{"formula": "a-SiO2 functionalized with OH at 4.1 groups/nm²", "case": "surface O atom (bonded to H and Si, and to Mg of the adsorbate; 0.4 Å below the adsorbate-free surface's top heavy atom) beside the adsorbed product of the step O-H* + O-Mg(C5H5)* → (O)2Mg* + CpH (earlier: MgCp2 binds at O-H and loses Cp as CpH), coverage 0.69 × 10¹⁴ cm⁻²", "xc": "r2SCAN ΔSCF on r2SCAN+rVV10 geometries", "remark": "its lab check passed, but had no case like this; one small patch, and a learned potential made the glass; the surface is metastable, as it has a lower form; the product may have lower forms", "binding energy E_b of the oxygen 1s level with respect to the vacuum level of the surface without adsorbates (calibrated to one measured line) [eV]": 540.55, "O 1s chemical shift referenced to the substrate's own O 1s line [eV]": 2.34, "initial-state contribution to the O 1s core-level shift relative to the substrate peak [eV]": 1.72, "final-state term of ΔE_B(O 1s) relative to the substrate peak [eV]": 0.62}
{"formula": "N diffusion into the Si-terminated NiSi2(111) surface", "case": "N coverage 2.0 atoms/nm², from the most stable surface site to the most stable subsurface site up to 2.58 Å deep", "xc": "BEEF-vdW on rescaled rev-vdW-DF2 geometries", "remark": "not checked against measurements", "ZPE-uncorrected overall barrier [eV]": 1.24}